Calculated properties

formula  symmetry  case  method  result
CuRhS2  P3m1  -  r²SCAN  crystal density 5.92 g cm⁻³; energy above the convex hull of competing phases 96 meV atom⁻¹; energy of cohesion 4.22 eV per atom
intermetallic La₃Rh₂Pt  R3̄c, No. 167  -  r²SCAN  net spin moment 0.00 μ_B/atom
V2O3  C2/c  gap: own, wavelength: 589, thickness: 500  r2SCAN+U with independent particles and r2SCAN+U's gap  polarization-dependent absorption edge shift 0.27 eV; optical absorption coefficient α at 589 nm 13.30 per μm; theoretical maximum solar cell efficiency for a film 500 nm thick 23.1 %; independent-particle electronic dielectric constant 7.65
MgRu2O6  P42/mnm  -  HSE06  highest magnetic moment on any atom 1.47 μ_B; saturation magnetization 0.00 T; energy gain of the FM state over the most stable alternative spin configuration -223 meV per magnetic atom
lanthanum bismuth zinc oxide LaBiZnO₄  P2₁2₁2₁, No. 19  -  r2SCAN+rVV10  volume 15.2 Å3/atom
intermetallic Sc₂Pd₃PtGa₂  Pn3̄m, No. 224  -  r²SCAN  crystal density 9.69 g cm⁻³; energy of cohesion 4.89 eV per atom; N(EF) 0.444 per eV per atom
lanthanum bismuth sulfide La₃BiS₃  R3c, No. 161  -  r2SCAN+rVV10  volume 26.3 Å3/atom
lithium holmium cadmium phosphide LiHoCdP₂  P3m1, No. 156  -  PET-OMat, harmonic, on a structure that the potential relaxed and DFT didn't  lowest zone-center optical phonon frequency (MLIP, imaginary shown as negative) 79 cm^-1; MLIP highest zone-center phonon frequency without the non-analytical correction 354 cm^-1; phonon ω_min over cell-doubling q (ML potential, < 0 if imaginary) 48 cm^-1; wavenumber of the largest imaginary mode from a machine-learned force field (written as negative, 0 if absent) 0 cm^-1; upper limit of the phonon spectrum predicted by an ML potential 369 cm^-1; average vibrational frequency calculated with a machine-learned force field 199 cm^-1
intermetallic CrIr₂Ag  Pmma, No. 51  -  r²SCAN  net spin moment 0.00 μ_B/atom
copper oxide Cu₄O₃  I4₁/amd, No. 141  -  r2SCAN+U  modulus of rigidity (G) 21 GPa; Young's modulus E 61 GPa
ScPt3Al  Cmmm  -  r²SCAN  crystal density 14.06 g cm⁻³; energy above the convex hull of competing phases 65 meV atom⁻¹; energy of cohesion 6.06 eV per atom; N(EF) 0.24 per eV per atom
Ag5SbPON  P-1  -  r2SCAN+rVV10  crystal density 7.57 g cm⁻³; energy above the convex hull of competing phases 70 meV atom⁻¹; energy of cohesion 3.69 eV per atom; N(EF) 0.19 per eV per atom
ZnIn₂As₂Te  Imm2, No. 44  -  r²SCAN  net spin moment 0.00 μ_B/atom
Er2Fe6Co6P7  P-6  -  r²SCAN  crystal density 8.27 g cm⁻³; energy above the convex hull of competing phases 5 meV atom⁻¹; N(EF) 0.38 per eV per atom
Y₈TiB₁₂CO₂  P3̄m1, No. 164  -  r²SCAN  formation energy -1.07 eV per atom
cesium zirconium fluoride CsZr₃F₁₃  R3̄m, No. 166  -  r2SCAN+rVV10  bulk modulus B0 46 GPa